[DFT-r2SCAN] hexagonal Zn4AuSc (P6/mmm): heat of formation = -0.34 eV atom⁻¹